[r2SCAN ΔSCF] amorphous InGaZnO4 with a low mass density of 5.24 g cm⁻³, Ga atom (neighbours O at 1.82, 1.84 and 1.90 Å; H at 1.56 Å; nearest metal Zn at 3.09 Å; 1.56 Å from the defect) at interstitial H (charge -1; as H on metal; nearest metals Ga at 1.6 Å, Zn at 3.1 Å, Zn at 3.2 Å, Ga at 3.2 Å and Zn at 3.3 Å) (remark: not checked against measurements; a learned potential made the glass; usually not the lowest form at this charge; without the cell's charged background, about 0.2 eV higher per unit of positive charge): core-level Ga 2p binding-energy shift (relative to its element's mean in the defect-free film) = -0.56 eV
[HSE06 ΔSCF] bilayer of a-SiO2 on top of a-InGaZnO4, Ga atom (bonded to 5 O at 1.86 to 2.12 Å; 5.2 Å into the amorphous InGaZnO4 from the interface) in a stack (remark: atoms' shifts narrowly missed their lab check; one small model of the interface): core-level Ga 2p binding-energy shift (relative to the mean line inside the amorphous InGaZnO4) = 0.01 eV
[HSE06 ΔSCF on r2SCAN geometries] β-Ga2O3 (#12), In-on-Ga substitution, charge 0, on the Ga site with 6 O at 1.94 to 2.07 Å, atom: Ga with 6 O at 1.95 to 2.07 Å, 4.6 Å from the defect (remark: such values missed their lab check, which had only other elements): core-level Ga 2p binding-energy shift (relative to the same site in the perfect crystal) = 0.06 eV, core-level Ga 2p binding-energy shift (relative to the mean over Ga's sites in the perfect crystal) = 0.01 eV
[LAK ΔSCF on r2SCAN geometries] amorphous In-Ga-Zn oxide (In:Ga:Zn = 1:3:6), Ga atom (with a share of the trapped electrons; neighbours O at 1.82, 1.87 and 1.93 Å; nearest metal Ga at 2.34 Å; 4.9 Å from the defect) at interstitial H (charge -1; as a hydroxyl; nearest metals Ga at 2.4 Å, Zn at 2.5 Å, Zn at 2.6 Å, Zn at 2.7 Å and Ga at 2.9 Å) (remark: not checked against measurements; a learned potential made the glass; metals trap two of the electrons, and in HSE06 such forms are almost never as stable as charge +1; includes a lasting rearrangement of the glass; without the cell's charged background, about 0.2 eV higher per unit of positive charge): core-level Ga 2p binding-energy shift (relative to its element's mean in the defect-free film) = -0.52 eV
[r2SCAN ΔSCF] wurtzite GaN (P63mc), Mg on Ga's site next to a vacancy of N, charge +2, atom: Ga with 3 N at 1.87 Å, 2.3 Å from the defect (remark: such values missed their lab check, which had only other elements): core-level Ga 2p binding-energy shift (relative to the perfect crystal) = 1.65 eV, initial-state part of the Ga 2p shift (relative to the perfect crystal) = 1.79 eV, final-state (screening) part of the Ga 2p shift (relative to the perfect crystal) = -0.14 eV
[PBEsol ΔSCF on r2SCAN geometries] rutile GeO2, vacancy–Ga defect pair (Va_O–Ga_Ge), charge +1, atom: Ga with 5 O at 1.83 to 1.93 Å, part of the defect (remark: such values missed their lab check, which had only other elements): core-level Ga 2p binding-energy shift (relative to Ga on Ge's site at charge -1) = 1.18 eV